Calculations on Mo(CH3)Cp2Cl adsorbed on Mo(110) with RPBE//rev-vdW-DF2 (remark: the same calculation in rev-vdW-DF2 missed its lab check; some starts fell apart, so it may be short-lived) yield a formation energy w.r.t. Mo(s) + CH₄(g) + HCl(g) + H₂(g) of 11.49 eV.

Calculations on brookite TiO2 with 2 Al for Ti and 1 O vacancy in 8 formula units (one quasi-random cell, stress-free) with DFT (PBEsol) (remark: the same calculation in r2SCAN+rVV10 missed its lab check; these methods wrongly put other TiO2 phases below rutile; the brookite cell's phonons weren't tested) yield an E − E_rutile of -42.2 meV per formula unit.

With ωB97M-V/SMD//B3LYP-D4, we obtain for the aqueous cleavage of the Si-O bond of Si(OH)3-OSiF3 (a cluster model of SiO2) by F⁻ (3 further explicit waters, etchant at 1 mol/L, associative path) (remark: this method missed its lab check) an overall free-energy barrier ΔG‡ (25 °C, largest climb from the reactants or any earlier minimum) of 24.4 kJ mol⁻¹, a log10 of the Eyring rate constant per bond (s⁻¹) at 25 °C and 1 M etchant of 8.5 and a common logarithm of the per-bond second-order rate constant k_2 in L mol⁻¹ s⁻¹ (Eyring theory, 25 °C, infinite dilution) of 8.5.

With LAK on r²SCAN geometries, we obtain for an O atom (bonded to 3 In and 1 Zn; 3.21 Å from the defect) at interstitial H (charge -1; as H on metal; nearest metals Zn at 1.7 Å, In at 2.3 Å, In at 2.4 Å, In at 2.5 Å and In at 3.0 Å) in amorphous mixed oxide of indium, gallium and zinc in the atomic proportions 4:1:1 (remark: such values missed their lab check; a learned potential made the glass; usually not the lowest form at this charge; includes a lasting rearrangement of the glass) a NQCC C_Q for ¹⁷O of 2.15 MHz.

Calculations on the gas-phase dissociation PH2F → PHF + H with PBE0-D3(BJ)//ωB97X-D3(BJ) (remark: not checked against measurements) yield a bond dissociation energy at 0 K of 3.17 eV.

Calculations on the step edge parallel to [0001] between (101̄0) terraces of Ru (space group P6₃/mmc) (unreconstructed, terrace ending in a close pair of planes, one layer high, from the vicinal (6-1-50) surface with terraces 14.8 Å wide, lowest-energy edge termination in PBEsol, whose least coordinated atom is Ru with 7 neighbours) with DFT (PBEsol) (remark: such dipoles came out smaller than the few measured ones) yield a dipole moment per step-edge period μ_step (positive for a work function decrease) of 0.228 D.

Calculations on a pair made of In at a substitutional site and As at a substitutional site in diamond cubic Si (charge 0, atom: In with 3 Si at 2.51 Å and 1 As at 2.62 Å, part of the defect) with PBEsol ΔSCF on r²SCAN geometries (remark: such values missed their lab check, which had only other elements; one k-point can split like atoms by about 0.3 eV) yield an In 3d core-level binding energy shift relative to substitutional In on the Si site in charge state -1 of 0.60 eV.

Calculations on SrTiO₃ (perovskite, 8 f.u. cell, 4 Ca in place of Sr) (one quasi-random cell, (001) film at 0% biaxial strain, space group Pm) with DFT (LDA) (remark: not checked against measurements; for one orientation of the dopants) yield a mean of the two in-plane principal stresses (tension taken as positive) of -0.5 GPa.

With LAK on r²SCAN geometries, we obtain for a Ga atom (bonded to 4 O; 2.78 Å from the defect) at interstitial H (charge -1; as H on metal; nearest metals In at 1.8 Å, In at 2.0 Å, Ga at 2.8 Å, In at 3.0 Å and Ga at 3.1 Å) in amorphous In-Ga-O with In:Ga = 3:1 (remark: such values missed their lab check; a learned potential made the glass; usually not the lowest form at this charge; the sign means little, as η is near 1) a ⁷¹Ga C_Q of 19.3 MHz.

Calculations on an O atom (bonded to 1 In and 2 Ga; 3.25 Å from the defect) at an O vacancy (charge 0; the missing O was bonded to 3 In; nearest metals In at 1.8 Å, In at 2.0 Å, In at 2.0 Å, Ga at 3.2 Å and In at 3.6 Å) in amorphous In-Ga-O with In:Ga = 1:1 with DFT (r2SCAN) (remark: such values missed their lab check; a learned potential made the glass) yield a NQCC C_Q for ¹⁷O of 6.68 MHz and an asymmetry η_Q of the quadrupole coupling tensor of 0.28.

Calculations on the reaction Si-O + HF → Si-F + H-O of one molecule with one Si-O bond in porous OSG (SiCOH) with CH3/Si = 2/3 (Si₂₇C₁₈O₄₅H₅₄ cell) (lowest found in a search over such bonds) with PBE0-D3(BJ) on r²SCAN+rVV10 geometries (remark: the same calculation in r2SCAN+rVV10 missed its lab check on reaction energies; the glass is a bond-switching model) yield an energy of reaction from the separated gas molecule and glass, negative when energetically favored of -0.64 eV.

With r²SCAN with half a core hole, we obtain for an O atom (neighbours Ga at 1.81 Å (which has 4 O), Ga at 1.92 Å (5 O), In at 2.18 Å (6 O)) in amorphous mixed oxide of indium, gallium and zinc in the atomic proportions 2:2:1 (defect-free, quenched sample 1, 1 eV broadening, energy scale calibrated to ZnO's measured peak) (remark: such values missed their lab check; a learned potential made the glass) an O K-edge onset energy (σ = 0.25 Mb) of 532.31 eV, a spectral centroid E_c of the oxygen K-edge absorption in the range 528 to 548 eV of 538.66 eV, an O K-edge XAS peak position (1st of 2 peaks) of 537.2 eV and an E_peak (O K-edge XAS, 2nd of 2 peaks) of 543.6 eV.

With PBE0-D3(BJ), we obtain for the gas-phase reaction La(nacnac)3 → La(nacnac)2 + nacnac (nacnac: N,N'-dimethyl-2,4-pentanediiminato) a La-N bond length to the leaving ligand in the reactant of 2.527 Å, a Wiberg-Mayer bond order to the leaving group (total) of 0.88, a net charge on the dissociating ligand in the undissociated reactant from Bader analysis of -0.74 e and an electronic dissociation energy with fragments kept at their geometries in the reactant of 502 kJ mol⁻¹.

With harmonic transition-state theory on r²SCAN+rVV10//rev-vdW-DF2, we obtain for the reaction CCCC* → 2 C2* on Al/Sc-terminated Al3Sc(111) (remark: the same calculation in rev-vdW-DF2 missed its lab check on barriers) a log10 k_fwd (s⁻¹) at 200 °C of 6.0, a log10 k_fwd (s⁻¹) at 300 °C of 7.2 and a log10 k_fwd (s⁻¹) at 400 °C of 8.1.

With DFT (r2SCAN), we obtain for the 17 non-hydroxyl O atoms (those within 4 Å of the defect) at an O vacancy holding two H (charge +2; as one H on metal and a hydroxyl; the missing O was bonded to 3 In and 1 Zn; nearest metals In at 2.0 Å, In at 2.5 Å, In at 2.6 Å, Zn at 2.6 Å and In at 3.6 Å) in amorphous mixed oxide of indium, gallium and zinc in the atomic proportions 5:1:3 (remark: not checked against measurements; a learned potential made the glass; without the cell's charged background, about 0.2 eV higher per unit of positive charge) an average initial-state O 1s BE shift vs. the same atoms in the defect-free cell of 0.21 eV.

Calculations on the ligand transfer F* + Al(CH3)3 → CH3* + AlF(CH3)2, which hands CH3 to a top Sn atom (originally bonded to 6 F) on (001)-oriented SnF₄ surface (1.65 nm² cell) with transition-state theory on rev-vdW-DF2//r²SCAN+rVV10 (remark: r2SCAN+rVV10 missed its lab check on barriers; a higher saddle may lie on the way; a lower path may exist; its electronic state is in doubt) yield a log10 of the rate constant (s⁻¹) from the adsorbed state at 150 °C of 6.7, a log10 of the rate constant (s⁻¹) from the adsorbed state at 250 °C of 7.7 and a log10 of the rate constant (s⁻¹) from the adsorbed state at 350 °C of 8.4.